crystal, symmetry, case, functional, remark, result
La₂YAl₃O₉, "P3̄m1, no. 164", +0.8% strain applied along the [112̄0] axis, AM05, -, hole mass (harmonic mean over directions) 0.851 m_e
Pb₂PTaO₆, "Amm2, no. 38", -, DFT (PBE), -, hole mass (harmonic mean over directions) 0.874 m_e
BaSnTi₂O₆, "P4/mmm, no. 123", -, DFT (PBEsol), doubtful, hole mass (harmonic mean over directions) 0.845 m_e
ScHO₂, "Cmc2₁, no. 36", -, rev-vdW-DF2, doubtful, hole mass (harmonic mean over directions) 1.127 m_e
Cd₄Mn₂S₃Se₃, "P3m1, no. 156", constrained to the Cd₄Zn₂S₃Se₃ lattice, PBEsol+U, -, hole mass (harmonic mean over directions) 0.328 m_e; largest spin moment on one atom 4.559 μB
Zn5S3Se2, Cm, "+3% uniaxial strain along [001], other dimensions held", DFT (r2SCAN), -, "hole mass (harmonic mean over directions) 0.359 m_e; energy relative to the unstrained cell 7.362 meV/atom; uniaxial stress, positive in tension 3.853 GPa"
Mg₆S₅Se, "P3m1, no. 156", biaxially strained by -1% in the (101̄0) plane, DFT (PBEsol), -, "hole mass (harmonic mean over directions) 0.703 m_e; energy relative to the unstrained cell 1.114 meV/atom; mean in-plane stress, positive in tension -0.759 GPa"
ZrTiO₄, "P2₁, no. 4", "+3% [010] uniaxial strain, lateral dimensions fixed", DFT-LDA, doubtful, hole mass (harmonic mean over directions) 1.543 m_e